Calculated properties

- V_O + H + F complex near the a-HfO₂/a-In₃GaZn₂O₈ interface, depth in a-In₃GaZn₂O₈ = 0.5 Å, relative to interface 1: TASK (remark: one site in one model; shallow levels aren't counted) preferred charge state for a Fermi level at the valence band top of amorphous In₃GaZn₂O₈ 2 e, stable charge state at the CBM of amorphous In₃GaZn₂O₈ 0.00 e